Simulation summary

tetragonal SnGe₄Se₃Te₂ (No. 107) / r2SCAN meta-GGA / ΔEf: -0.13 eV/atom